Simulation summary

L12 FePt3 (Pm-3m), Hf substituting for Pt, 1 in 24 | BEEF-vdW (remark: not the ground state) | density of states within about 0.4 eV of the Fermi level: 0.987 states/eV per atom | spin polarisation near the Fermi level: -44.16 % | largest spin moment on one atom: 3.159 μB
CuAg7 (#123), neutral boron interstitial defect, 32-atom cell | r2SCAN | density of states within about 0.4 eV of the Fermi level: 0.267 states/eV per atom
NiCo7SiGe3 (#6) | TM | density of states within about 0.4 eV of the Fermi level: 0.818 states/eV per atom | spin polarisation near the Fermi level: -20.04 % | largest spin moment on one atom: 0.878 μB
In3AgAuPdY3 (#143), neutral yttrium-on-indium antisite, 27-atom cell | GAM | density of states within about 0.4 eV of the Fermi level: 0.611 states/eV per atom
TaIrSi (Pnma), neutral Ir vacancy, 24-atom cell | PBEsol | density of states within about 0.4 eV of the Fermi level: 0.405 states/eV per atom
Rh6YbP4 (#143), substitutional selenium on the phosphorus site (9-fold site), 1 in 12 | HSE06 | density of states within about 0.4 eV of the Fermi level: 0.382 states/eV per atom
AlSc4Mg3 (#123) | rSCAN | density of states within about 0.4 eV of the Fermi level: 0.841 states/eV per atom
Al8Ag3Y3 (#12), substitutional germanium on the aluminum site (5-fold site), 1 in 16 | r2SCAN+D3(BJ) | density of states within about 0.4 eV of the Fermi level: 0.356 states/eV per atom
MoTa2Zr2C5 (#12) | optB88-vdW | density of states within about 0.4 eV of the Fermi level: 0.294 states/eV per atom
Ir7CdV8 (#107), middle pair | HSE06 | density of states within about 0.4 eV of the Fermi level: 0.649 states/eV per atom
Pt14MnNb (#123), substitutional palladium on the platinum site (site 1 of 5), 1 in 28 | r2SCAN | density of states within about 0.4 eV of the Fermi level: 0.939 states/eV per atom | spin polarisation near the Fermi level: 6.23 % | net spin moment of the cell: 9.232 μB | largest spin moment on one atom: 4.032 μB
paramontroseite VO2 (#62), substitutional manganese on the vanadium site, 1 in 8 | PBEsol | density of states within about 0.4 eV of the Fermi level: 0.519 states/eV per atom | spin polarisation near the Fermi level: 68.54 % | net spin moment of the cell: 9.999 μB | largest spin moment on one atom: 2.860 μB
SrCu2O3 (Pmmn), As substituting for O (6-fold site), 1 in 24 | PBEsol | density of states within about 0.4 eV of the Fermi level: 0.307 states/eV per atom
TlLi2 (#63), substitutional lead on the thallium site, 1 in 12 | AM05 | density of states within about 0.4 eV of the Fermi level: 0.286 states/eV per atom
BiSc2Ba3O9 (#164) | rev-vdW-DF2 | density of states within about 0.4 eV of the Fermi level: 0.564 states/eV per atom
TiPtNiZn (I-4m2), neutral Ti-on-Zn antisite, 32-atom cell | HSEsol (remark: doubtful: the average over energy may be far from the value at the Fermi level itself, and can even change the other way) | density of states within about 0.4 eV of the Fermi level: 0.278 states/eV per atom
cubic Laves phase Cr2Ta | optPBE-vdW | density of states within about 0.4 eV of the Fermi level: 1.095 states/eV per atom
In3Te4 (#166), substitutional cadmium on the indium site (site 1 of 2), 1 in 12 | N12-SX (remark: doubtful) | density of states within about 0.4 eV of the Fermi level: 0.174 states/eV per atom
Ni3Cu3Pt2Fe2 (#6) | WC | density of states within about 0.4 eV of the Fermi level: 1.012 states/eV per atom | spin polarisation near the Fermi level: -38.49 % | largest spin moment on one atom: 2.768 μB
Al3PtTi2 (#74), neutral oxygen interstitial defect, 24-atom cell | r2SCAN-L | density of states within about 0.4 eV of the Fermi level: 0.645 states/eV per atom
Al4Cu3 (#166) | r2SCAN+D3(BJ)-ATM | density of states within about 0.4 eV of the Fermi level: 0.294 states/eV per atom
NbCs2ClI5 (#107), neutral vacant iodine site (site 1 of 2), 36-atom cell | LDA | density of states within about 0.4 eV of the Fermi level: 0.833 states/eV per atom
SnTaHfS6 (#156), neutral vacant sulfur site (site 1 of 6), 36-atom cell | HSE06+D3(BJ) | density of states within about 0.4 eV of the Fermi level: 0.251 states/eV per atom
YPd2Sn (P63/mmc) | optB88-vdW | density of states within about 0.4 eV of the Fermi level: 0.514 states/eV per atom
PtRuNb14 (#65), neutral vacant niobium site (site 6 of 6), 32-atom cell | HSE06 | density of states within about 0.4 eV of the Fermi level: 0.786 states/eV per atom
Ti2Hf2C3N (#166), neutral vacant titanium site, 32-atom cell | HSE06 | density of states within about 0.4 eV of the Fermi level: 0.146 states/eV per atom
Cr4Nb4CN3 (#38) | LAK | density of states within about 0.4 eV of the Fermi level: 0.376 states/eV per atom
In2Au4ScLa (#166), substitutional silver on the gold site (14-fold site), 1 in 16 | HSE06 | density of states within about 0.4 eV of the Fermi level: 0.372 states/eV per atom
Ir3V (#221) | mTASK | density of states within about 0.4 eV of the Fermi level: 0.515 states/eV per atom
PtRh2LaB (#10), substitutional yttrium on the lanthanum site, 1 in 6 | PBEsol | density of states within about 0.4 eV of the Fermi level: 0.221 states/eV per atom
IrNi3Y2Ge4 (#115) | PBEsol | density of states within about 0.4 eV of the Fermi level: 0.477 states/eV per atom
InNi2Sc (#225), substitutional hafnium on the scandium site, 1 in 8 | r2SCAN+SOC | density of states within about 0.4 eV of the Fermi level: 0.645 states/eV per atom